First-principles data

At the r2SCAN+rVV10 level, a parallel bilayer of MoSi2N4 midway between AbBcBbA BcCaCcB and AbBcBbA CaAbAaC stacking (under a vertical pressure of 8 GPa, sites lettered from the bottom, anions in capitals) (remark: not checked against measurements) shows an energy (enthalpy) relative to AbBcBbA BcCaCcB stacking of 38.20 meV per unit cell and an interlayer spacing between the facing atomic planes of 2.667 Å.